Relaxed structures from a DFT study of Tl on Si's site at the 90° Shockley partial in Si (Fd-3m)

They can include metastable forms and reference structures, such as a clean host or a free molecule. Learned potentials proposed many of the starting structures, and made any amorphous part.

The defect in the dipole's cell (Si575Tl, charge -1), relaxed in r2SCAN:
576
Lattice="18.8602 -18.9094 0.0129 21.0645 18.9094 -0.0214 0 0 15.3992" pbc="T T T"
Si 19.644 -16.148 0.018
Si 21.831 -15.346 0.018
Si 15.075 -12.994 0.014
Si 21.739 -12.989 0.013
Si 17.295 -12.199 0.017
Si 23.923 -12.16 0.012
Si 10.548 -9.865 0.014
Si 17.264 -9.834 0.012
Si 23.899 -9.819 0.008
Si 19.489 -9.05 0.011
Si 19.521 -6.69 0.011
Si 26.128 -6.699 0
Si 8.257 -5.879 0.011
Si 15.069 -5.896 0.005
Si 21.748 -5.9 0.008
Si 28.34 -5.934 0.023
Si 28.383 -3.59 0.03
Si 15.166 -3.53 0.004
Si 21.854 -3.542 0.007
Si 3.678 -2.754 0.021
Si 17.439 -2.757 0.005
Si 24.089 -2.751 -0.001
Si 17.734 -0.408 0.014
Si 1.082 0.398 0.031
Si 19.971 0.396 -0.004
Si 20.24 2.747 0.014
Si 34.06 2.711 0.031
Si 7.34 2.792 0
Si 13.741 2.894 0.016
Si 22.481 3.542 0.017
Si 15.95 3.603 0.006
Si 36.257 3.551 0.02
Si 29.365 5.825 0.007
Si 16.016 5.938 0.009
Si 22.617 5.901 0.004
Si 31.61 6.642 -0.004
Si 18.226 6.708 0.003
Si 24.867 6.675 -0.001
Si 24.893 9.045 0.004
Si 11.644 9.062 -0.01
Si 18.249 9.054 0.005
Si 13.85 9.823 0.024
Si 20.457 9.848 -0.002
Si 27.12 9.855 0.026
Si 20.422 12.203 -0.003
Si 27.095 12.222 0.01
Si 16.024 12.934 -0.008
Si 22.631 12.995 -0.004
Si 22.536 15.354 -0.006
Si 18.108 16.132 -0.007
Si 3.347 -0.395 0.081
Si 7.629 0.43 0.071
Si 29.358 3.42 0.069
Si 13.828 12.156 0.057
Si 30.6 -2.878 0.169
Si 13.346 0.612 0.263
Si 31.146 -0.646 0.69
Si 11.132 0.617 1.254
Si 33.351 -0.616 1.676
Si 11.717 -3.425 1.806
Si 10.575 2.868 1.758
Si 18.54 -15.341 1.95
Si 18.427 -12.985 1.939
Si 25.025 -12.957 1.922
Si 13.898 -12.256 1.938
Si 20.633 -12.195 1.937
Si 13.893 -9.863 1.929
Si 20.6 -9.839 1.933
Si 27.188 -9.819 1.906
Si 16.132 -9.062 1.939
Si 29.406 -9.097 1.926
Si 9.43 -9.042 1.941
Si 22.807 -9.04 1.934
Si 29.402 -6.778 1.933
Si 16.167 -6.686 1.941
Si 22.836 -6.69 1.932
Si 9.433 -6.637 1.93
Si 18.414 -5.907 1.937
Si 25.052 -5.907 1.925
Si 11.685 -5.824 1.869
Si 25.142 -3.555 1.926
Si 18.518 -3.543 1.94
Si 33.754 -2.907 1.935
Si 20.77 -2.751 1.929
Si 14.054 -2.702 1.908
Si 21.046 -0.399 1.912
Si 27.615 -0.426 1.878
Si 23.318 0.39 1.86
Si 37.716 0.402 1.92
Si 23.62 2.74 1.915
Si 4.08 2.764 1.932
Si 16.956 2.754 1.94
Si 32.74 3.382 1.931
Si 19.179 3.545 1.939
Si 25.92 3.486 1.905
Si 6.229 3.61 1.904
Si 12.708 3.73 1.92
Si 32.722 5.798 1.919
Si 19.296 5.9 1.93
Si 25.992 5.864 1.916
Si 12.734 6.037 1.93
Si 28.256 6.625 1.949
Si 14.95 6.736 1.933
Si 21.522 6.697 1.928
Si 8.343 6.769 1.861
Si 28.265 9.029 1.935
Si 14.955 9.062 1.943
Si 21.555 9.057 1.928
Si 17.154 9.844 1.93
Si 23.78 9.845 1.926
Si 17.119 12.186 1.93
Si 23.754 12.211 1.925
Si 19.31 12.987 1.923
Si 25.974 13.021 1.932
Si 19.213 15.337 1.918
Si 21.397 16.143 1.918
Si 21.085 18.503 1.929
Si 16.346 -16.144 1.952
Si 31.599 -6.024 2.026
Si 4.83 -3.525 1.953
Si 27.359 -2.784 1.957
Si 7.056 -2.702 1.957
Si 14.525 -0.374 2.009
Si 4.48 0.417 2.001
Si 16.742 0.4 1.961
Si 31.582 -3.704 2.098
Si 6.792 -0.336 2.107
Si 30.382 2.647 2.05
Si 29.813 0.336 2.327
Si 11.229 -0.342 3.461
Si 34.258 0.334 3.688
Si 9.467 3.685 3.695
Si 26.091 -9.068 3.839
Si 12.774 -9.034 3.846
Si 26.095 -6.741 3.849
Si 12.791 -6.633 3.824
Si 24.077 -2.757 3.847
Si 10.656 -2.648 3.753
Si 24.297 -0.402 3.821
Si 36.57 -0.417 3.789
Si 1.106 0.408 3.849
Si 26.517 0.369 3.773
Si 33.992 2.703 3.83
Si 13.676 2.782 3.827
Si 22.524 3.537 3.842
Si 36.218 3.531 3.837
Si 22.631 5.902 3.846
Si 9.45 6.008 3.764
Si 24.88 6.679 3.841
Si 24.911 9.057 3.844
Si 20.412 12.194 3.849
Si 27.144 12.254 3.846
Si 22.619 12.986 3.847
Si 22.518 15.343 3.843
Si 18.11 16.145 3.841
Si 19.663 -16.142 3.87
Si 21.844 -15.339 3.871
Si 15.067 -13.012 3.858
Si 21.738 -12.989 3.862
Si 17.29 -12.213 3.861
Si 23.929 -12.191 3.857
Si 10.545 -9.874 3.862
Si 17.263 -9.848 3.858
Si 23.892 -9.849 3.855
Si 19.488 -9.059 3.858
Si 19.522 -6.699 3.856
Si 28.31 -6.04 3.854
Si 15.053 -5.871 3.863
Si 21.746 -5.903 3.855
Si 8.32 -5.803 3.863
Si 28.331 -3.733 3.863
Si 34.821 -3.617 3.886
Si 15.126 -3.493 3.869
Si 21.85 -3.548 3.851
Si 8.308 -3.388 3.854
Si 3.651 -2.757 3.865
Si 17.42 -2.743 3.865
Si 3.336 -0.399 3.872
Si 17.721 -0.394 3.921
Si 13.425 0.425 3.9
Si 19.993 0.395 3.87
Si 20.27 2.748 3.853
Si 26.985 2.699 3.874
Si 7.295 2.895 3.857
Si 15.89 3.554 3.856
Si 29.354 5.819 3.912
Si 15.991 5.905 3.859
Si 31.609 6.63 3.853
Si 18.207 6.687 3.852
Si 11.642 6.772 3.852
Si 18.237 9.037 3.851
Si 11.639 9.091 3.859
Si 13.86 9.806 3.878
Si 20.444 9.838 3.852
Si 27.151 9.86 3.853
Si 13.847 12.124 3.911
Si 16.022 12.95 3.865
Si 30.467 -2.876 4.026
Si 29.327 3.417 3.982
Si 7.702 0.605 4.123
Si 29.909 -0.624 4.532
Si 9.905 0.609 5.124
Si 27.693 -0.616 5.524
Si 10.442 2.852 5.628
Si 11.707 -3.435 5.738
Si 33.412 -0.432 5.72
Si 37.701 0.395 5.708
Si 8.357 6.749 5.714
Si 21.105 18.511 5.744
Si 16.319 -16.153 5.781
Si 18.521 -15.354 5.788
Si 18.417 -12.995 5.789
Si 25.024 -12.942 5.796
Si 13.94 -12.209 5.783
Si 20.624 -12.205 5.788
Si 20.589 -9.85 5.785
Si 13.914 -9.832 5.77
Si 27.195 -9.828 5.759
Si 22.797 -9.058 5.779
Si 29.4 -9.066 5.794
Si 9.428 -9.049 5.789
Si 16.15 -9.048 5.781
Si 16.18 -6.681 5.777
Si 22.818 -6.712 5.781
Si 29.398 -6.745 5.802
Si 9.431 -6.647 5.785
Si 31.606 -6.014 5.839
Si 18.425 -5.905 5.78
Si 25.029 -5.942 5.775
Si 11.679 -5.833 5.762
Si 25.09 -3.607 5.777
Si 4.814 -3.543 5.778
Si 18.532 -3.547 5.778
Si 27.301 -2.898 5.769
Si 20.782 -2.751 5.778
Si 33.703 -2.796 5.786
Si 7.026 -2.705 5.77
Si 14.015 -2.696 5.817
Si 21.063 -0.401 5.788
Si 4.319 0.411 5.824
Si 16.582 0.406 5.842
Si 23.303 0.403 5.77
Si 16.944 2.748 5.779
Si 4.084 2.776 5.785
Si 23.598 2.753 5.78
Si 19.175 3.538 5.768
Si 25.877 3.523 5.784
Si 32.863 3.502 5.787
Si 6.239 3.633 5.802
Si 12.654 3.584 5.755
Si 12.702 5.929 5.762
Si 19.294 5.897 5.775
Si 25.975 5.891 5.78
Si 32.784 5.877 5.775
Si 14.915 6.693 5.786
Si 21.523 6.688 5.771
Si 28.233 6.662 5.812
Si 14.938 9.031 5.802
Si 21.555 9.048 5.772
Si 28.256 9.05 5.786
Si 17.145 9.814 5.778
Si 23.781 9.833 5.771
Si 17.122 12.155 5.776
Si 23.749 12.199 5.767
Si 19.306 12.987 5.773
Si 25.967 13.004 5.764
Si 19.215 15.344 5.769
Si 21.403 16.147 5.768
Si 31.583 -3.696 5.891
Si 6.526 -0.371 5.884
Si 14.261 -0.335 5.945
Si 30.633 2.678 5.872
Si 31.225 0.367 6.179
Si 9.813 -0.372 7.309
Si 26.776 0.33 7.542
Si 10.407 -2.679 7.595
Si 24.452 -0.41 7.639
Si 34.519 0.371 7.605
Si 9.464 3.678 7.588
Si 9.442 6 7.641
Si 19.644 -16.147 7.719
Si 21.831 -15.346 7.72
Si 15.075 -12.994 7.714
Si 21.739 -12.989 7.714
Si 17.295 -12.199 7.716
Si 23.924 -12.16 7.712
Si 10.548 -9.866 7.716
Si 17.264 -9.835 7.712
Si 23.9 -9.819 7.708
Si 12.783 -9.053 7.697
Si 19.489 -9.05 7.71
Si 26.107 -9.038 7.685
Si 12.813 -6.667 7.674
Si 19.52 -6.69 7.71
Si 26.128 -6.7 7.699
Si 8.258 -5.879 7.707
Si 15.068 -5.896 7.704
Si 21.748 -5.901 7.707
Si 28.34 -5.933 7.722
Si 28.387 -3.59 7.731
Si 34.806 -3.634 7.688
Si 8.184 -3.507 7.697
Si 15.166 -3.53 7.702
Si 21.853 -3.542 7.707
Si 3.678 -2.754 7.72
Si 17.438 -2.757 7.702
Si 24.088 -2.753 7.7
Si 17.732 -0.408 7.709
Si 36.726 -0.411 7.665
Si 1.082 0.399 7.732
Si 19.969 0.396 7.689
Si 20.239 2.747 7.695
Si 27.027 2.691 7.674
Si 34.052 2.712 7.704
Si 7.341 2.793 7.702
Si 13.741 2.894 7.715
Si 29.35 3.418 7.726
Si 22.48 3.543 7.69
Si 15.95 3.603 7.705
Si 36.25 3.552 7.692
Si 29.362 5.824 7.726
Si 16.016 5.938 7.709
Si 22.616 5.902 7.7
Si 31.609 6.64 7.7
Si 11.646 6.741 7.683
Si 18.226 6.708 7.702
Si 24.865 6.676 7.709
Si 24.892 9.046 7.7
Si 11.644 9.063 7.691
Si 18.249 9.054 7.705
Si 13.85 9.825 7.726
Si 20.457 9.848 7.698
Si 27.12 9.853 7.701
Si 20.422 12.204 7.697
Si 27.096 12.221 7.692
Si 16.021 12.94 7.69
Si 22.631 12.995 7.695
Si 22.536 15.354 7.694
Si 18.103 16.134 7.691
Si 30.607 -2.877 7.847
Si 3.347 -0.395 7.782
Si 7.629 0.43 7.771
Si 13.827 12.157 7.76
Si 13.346 0.613 7.962
Si 31.131 -0.638 8.354
Si 11.133 0.618 8.954
Si 33.334 -0.605 9.363
Si 11.719 -3.421 9.504
Si 10.577 2.869 9.459
Si 16.327 -16.145 9.642
Si 18.527 -15.344 9.645
Si 18.423 -12.987 9.639
Si 25.025 -12.957 9.623
Si 13.892 -12.257 9.637
Si 20.63 -12.197 9.636
Si 13.893 -9.862 9.63
Si 20.598 -9.841 9.632
Si 27.188 -9.818 9.607
Si 16.132 -9.062 9.638
Si 29.406 -9.093 9.626
Si 9.431 -9.035 9.641
Si 22.806 -9.041 9.633
Si 29.402 -6.774 9.633
Si 16.166 -6.685 9.64
Si 22.835 -6.692 9.631
Si 9.435 -6.632 9.628
Si 18.412 -5.908 9.636
Si 25.051 -5.909 9.624
Si 11.687 -5.819 9.567
Si 25.143 -3.557 9.627
Si 4.831 -3.531 9.648
Si 18.515 -3.544 9.638
Si 33.747 -2.895 9.631
Si 20.765 -2.754 9.628
Si 14.056 -2.699 9.607
Si 21.037 -0.402 9.608
Si 27.617 -0.422 9.59
Si 23.304 0.387 9.557
Si 37.708 0.403 9.617
Si 30.473 2.595 9.611
Si 23.583 2.742 9.594
Si 4.077 2.763 9.634
Si 16.962 2.755 9.635
Si 32.759 3.371 9.601
Si 19.187 3.545 9.631
Si 25.86 3.481 9.599
Si 6.228 3.61 9.605
Si 12.711 3.73 9.621
Si 32.717 5.794 9.622
Si 19.297 5.9 9.628
Si 25.992 5.864 9.622
Si 12.735 6.037 9.63
Si 14.95 6.738 9.634
Si 21.522 6.695 9.626
Si 28.246 6.675 9.647
Si 8.343 6.77 9.562
Si 14.955 9.065 9.646
Si 21.557 9.056 9.626
Si 28.255 9.058 9.615
Si 17.154 9.845 9.629
Si 23.782 9.846 9.625
Si 17.118 12.188 9.628
Si 23.755 12.211 9.623
Si 19.31 12.988 9.623
Si 25.977 13.014 9.625
Si 19.21 15.339 9.616
Si 21.395 16.144 9.616
Si 21.079 18.503 9.627
Si 31.594 -6.009 9.723
Si 27.362 -2.78 9.656
Si 7.056 -2.704 9.656
Si 14.528 -0.372 9.708
Si 4.479 0.416 9.701
Si 16.745 0.401 9.659
Si 31.573 -3.685 9.796
Si 6.791 -0.337 9.806
Si 29.828 0.339 10.006
Si 11.232 -0.341 11.161
Si 34.245 0.332 11.386
Si 9.468 3.685 11.394
Si 26.09 -9.066 11.538
Si 12.788 -9.009 11.545
Si 26.096 -6.739 11.549
Si 12.801 -6.616 11.523
Si 21.834 -3.566 11.55
Si 24.054 -2.783 11.545
Si 10.657 -2.647 11.453
Si 24.255 -0.442 11.517
Si 36.561 -0.417 11.487
Si 26.451 0.326 11.468
Si 1.102 0.406 11.547
Si 33.981 2.7 11.531
Si 13.683 2.783 11.527
Si 22.516 3.537 11.543
Si 36.205 3.526 11.536
Si 22.629 5.902 11.546
Si 9.45 6.01 11.463
Si 24.877 6.682 11.541
Si 31.618 6.677 11.55
Si 18.239 9.036 11.55
Si 24.912 9.059 11.544
Si 20.414 12.193 11.548
Si 27.143 12.257 11.546
Si 22.62 12.985 11.546
Si 22.518 15.342 11.541
Si 18.108 16.146 11.54
Si 19.65 -16.144 11.569
Si 21.834 -15.34 11.57
Si 15.06 -13.015 11.557
Si 21.735 -12.99 11.562
Si 17.284 -12.217 11.561
Si 23.927 -12.192 11.557
Si 17.26 -9.852 11.558
Si 10.57 -9.844 11.561
Si 23.892 -9.849 11.555
Si 19.484 -9.065 11.557
Si 19.515 -6.707 11.556
Si 28.31 -6.034 11.554
Si 15.059 -5.86 11.563
Si 21.738 -5.916 11.554
Si 8.321 -5.802 11.563
Si 28.335 -3.726 11.564
Si 34.818 -3.615 11.58
Si 15.13 -3.486 11.569
Si 8.309 -3.387 11.554
Si 3.653 -2.763 11.564
Si 17.422 -2.74 11.565
Si 3.333 -0.403 11.57
Si 17.722 -0.392 11.62
Si 13.428 0.426 11.6
Si 19.992 0.396 11.57
Si 26.808 2.633 11.564
Si 20.266 2.748 11.553
Si 7.295 2.895 11.556
Si 15.899 3.553 11.556
Si 15.993 5.905 11.558
Si 29.358 5.984 11.603
Si 18.209 6.686 11.552
Si 11.643 6.774 11.551
Si 11.639 9.093 11.558
Si 13.858 9.815 11.578
Si 20.447 9.837 11.551
Si 27.151 9.866 11.554
Si 13.842 12.137 11.611
Si 16.021 12.953 11.562
Si 30.464 -2.851 11.728
Tl 29.288 3.404 11.734
Si 7.703 0.604 11.823
Si 29.915 -0.591 12.238
Si 9.906 0.609 12.823
Si 27.689 -0.604 13.21
Si 10.444 2.852 13.326
Si 11.709 -3.431 13.438
Si 33.43 -0.451 13.428
Si 37.695 0.394 13.407
Si 8.357 6.75 13.413
Si 21.101 18.511 13.444
Si 16.303 -16.155 13.487
Si 18.51 -15.357 13.491
Si 18.413 -12.997 13.489
Si 25.024 -12.942 13.495
Si 13.935 -12.209 13.482
Si 20.621 -12.207 13.488
Si 20.587 -9.852 13.485
Si 13.915 -9.83 13.469
Si 27.195 -9.826 13.459
Si 22.795 -9.059 13.479
Si 29.401 -9.063 13.493
Si 9.429 -9.041 13.488
Si 16.15 -9.048 13.481
Si 16.18 -6.68 13.477
Si 22.817 -6.713 13.481
Si 29.398 -6.741 13.501
Si 9.434 -6.642 13.486
Si 31.603 -5.999 13.543
Si 18.424 -5.906 13.48
Si 25.029 -5.942 13.475
Si 11.681 -5.827 13.462
Si 25.092 -3.607 13.476
Si 4.816 -3.548 13.48
Si 18.529 -3.547 13.479
Si 27.302 -2.888 13.467
Si 20.778 -2.754 13.478
Si 33.713 -2.807 13.491
Si 7.026 -2.707 13.47
Si 14.017 -2.694 13.517
Si 21.058 -0.404 13.491
Si 4.318 0.41 13.521
Si 16.586 0.407 13.544
Si 23.293 0.4 13.47
Si 16.95 2.749 13.483
Si 4.081 2.775 13.482
Si 23.564 2.755 13.499
Si 19.184 3.537 13.476
Si 25.825 3.517 13.485
Si 32.897 3.5 13.521
Si 6.237 3.632 13.499
Si 12.657 3.584 13.453
Si 12.703 5.929 13.461
Si 19.295 5.896 13.476
Si 25.98 5.888 13.471
Si 32.778 5.878 13.47
Si 14.916 6.694 13.484
Si 21.524 6.686 13.472
Si 28.227 6.711 13.511
Si 14.938 9.033 13.499
Si 21.557 9.047 13.473
Si 28.245 9.081 13.508
Si 17.146 9.814 13.476
Si 23.782 9.833 13.471
Si 17.122 12.155 13.473
Si 23.75 12.199 13.468
Si 19.306 12.986 13.471
Si 25.97 12.999 13.47
Si 19.215 15.344 13.467
Si 21.403 16.147 13.467
Si 31.579 -3.676 13.596
Si 6.525 -0.372 13.583
Si 14.264 -0.333 13.646
Si 30.738 2.615 13.722
Si 31.257 0.327 13.923
Si 9.812 -0.372 15.008
Si 26.776 0.334 15.231
Si 10.407 -2.679 15.295
Si 24.453 -0.409 15.335
Si 34.525 0.367 15.314
Si 9.464 3.677 15.285
Si 9.442 6 15.34
Si 12.784 -9.053 15.396
Si 26.107 -9.038 15.384
Si 12.813 -6.667 15.373
Si 34.814 -3.643 15.391
Si 8.184 -3.507 15.398
Si 36.732 -0.413 15.37
Si 27.033 2.695 15.35
Si 11.646 6.741 15.381
